First-principles data

With r2SCAN, we obtain for melt-quenched amorphous Ti55La27Nb18 (remark: a learned potential made the glass; the alloy has partly unmixed; this method failed its lab check) a total thermal conductivity at room temperature of 5.23 W m-1 K-1, an electronic contribution to the thermal conductivity at room temperature of 4.83 W m-1 K-1 and a lattice thermal conductivity κL at room temperature of 0.40 W m-1 K-1. Calculations on glassy As45Ge14S23.4Te17.6 with r2SCAN+D3 (remark: a learned potential made the glass) yield a computed band gap excluding tail states of 1.372 eV. Calculations on glassy Si7Ge5Te61Se27 with r2SCAN+rVV10 (remark: a learned potential made the glass; its conductivities tend to be high) yield a Cahill-Pohl minimum thermal conductivity at room temperature of 0.22 W m-1 K-1, a high-temperature limit of the Cahill-Pohl minimum thermal conductivity of 0.23 W m-1 K-1, a vL of 2.08 km/s and a shear-wave velocity VS of 1.13 km/s. With r2SCAN+rVV10, we obtain for amorphous Ge14As8Te78 (remark: a learned potential made the glass; this method failed its lab check; its conductivities tend to be low) a κAF(600 K) of 0.127 W m-1 K-1. With r2SCAN+rVV10, we obtain for amorphous Ti70Nb30 oxide (remark: a learned potential made the glass; this method failed its lab check; its conductivities tend to be low) a κAF(600 K) of 1.17 W m-1 K-1. With r2SCAN+rVV10, we obtain for amorphous Si60Ba40 oxide (remark: a learned potential made the glass; this method failed its lab check; its conductivities tend to be low) a κAF(600 K) of 0.600 W m-1 K-1. With r2SCAN, we obtain for amorphous Co55B23Cr22 (remark: a learned potential made the glass; this method failed its lab check) a lattice thermal conductivity κL at room temperature of 0.90 W m-1 K-1. Calculations on glassy 58.7In2O3-28.6SiO2-12.7SnO2 (mol%) with r2SCAN+rVV10 (remark: a learned potential made the glass) yield a site-averaged In Born charge of 3.28 e, a site-averaged O Born charge of -2.04 e, a site-averaged Si Born charge of 3.31 e and a site-averaged Sn Born charge of 3.95 e.